crystal	space group	case	functional	remark	result
hexagonal LaCmBr$_{3}$Cl$_{3}$	P$\bar{6}$	[11$\bar{2}$0] axis strained uniaxially by -3%	MVS	-	max. atomic spin moment m$_{s}$ 6.572 μ_B
Cl4 Mn1 Sr1	P2/m, monoclinic	using the CaMnCl4 cell parameters	HSE06	-	max. atomic spin moment m$_{s}$ 4.571 μ_B
rhombohedral SnEu$_{3}$SeTe$_{3}$	R3m	-	r²SCAN	-	max. atomic spin moment m$_{s}$ 6.950 μ_B
trigonal Mn$_{2}$SrTe$_{3}$	P$\bar{3}$m1	-	mTASK	not the ground state	max. atomic spin moment m$_{s}$ 4.655 μ_B
CuSnO2	Imma	-	HSEsol	not the ground state	max. atomic spin moment m$_{s}$ 0.708 μ_B
SnVF5	Immm	spins alternating (110) planes	PBEsol	-	max. atomic spin moment m$_{s}$ 1.553 μ_B; relative energy vs. FM start 78.72 meV per V atom
orthorhombic FeLa$_{3}$O$_{6}$	Cmc2$_{1}$	-	r²SCAN	-	max. atomic spin moment m$_{s}$ 3.920 μ_B; median energy of optical transitions 8.417 eV
F6 Na1 Rh1	R-3, rhombohedral	biaxially strained by +0.5% in the (0001) plane	HSE06	-	max. atomic spin moment m$_{s}$ 1.364 μ_B
orthorhombic Co$_{2}$ScK$_{3}$O$_{6}$	Pnnm	-	r²SCAN	-	max. atomic spin moment m$_{s}$ 2.800 μ_B
trigonal VLi$_{2}$F$_{6}$	P$\bar{3}$1m	-	mTASK	-	max. atomic spin moment m$_{s}$ 1.050 μ_B
orthorhombic CrBrI$_{2}$	Cmcm	-	HSE06	not the ground state	max. atomic spin moment m$_{s}$ 3.135 μ_B
NiNa2Mn2O6	R3	on the lattice of NiAg2Mn2O6	B1WC	-	max. atomic spin moment m$_{s}$ 2.889 μ_B
monoclinic CrScNa$_{2}$Se$_{4}$	P2/m	magnetic ordering: 120° spiral	AM05	-	max. atomic spin moment m$_{s}$ 2.964 μ_B; relative energy (ferromagnetic start = 0) 15.63 meV per Cr atom
rhombohedral Mn$_{3}$CaSiGe$_{3}$O$_{12}$	R$\bar{3}$	in the unit cell of CaCu$_{3}$SiGe$_{3}$O$_{12}$	HSE06	-	max. atomic spin moment m$_{s}$ 4.362 μ_B
eriochalcite (H$_{4}$CuO$_{2}$Cl$_{2}$)	-	-	r²SCAN+SOC	-	max. atomic spin moment m$_{s}$ 0.660 μ_B; largest magnitude of the atomic orbital moment μ$_{L}$ 0.062 μ_B
cubic GaCr	Fd$\bar{3}$m	in the unit cell of CrAl	r²SCAN	-	max. atomic spin moment m$_{s}$ 3.105 μ_B